Mg₂AuZn₃ in Fmmm, neutral antisite gold on the magnesium sublattice (next to 2 Au, 2 Mg and 10 Zn), 36-atom cell by r²SCAN → electronic DOS in a window of about ±0.4 eV centered on the Fermi energy 0.270 states/eV per atom
FePd₃Cu in C2/m by GGA-PBEsol → electronic DOS in a window of about ±0.4 eV centered on the Fermi energy 0.829 states/eV per atom, spin polarization around the Fermi energy -27.08 %, maximum atom-resolved spin moment 2.965 Bohr magnetons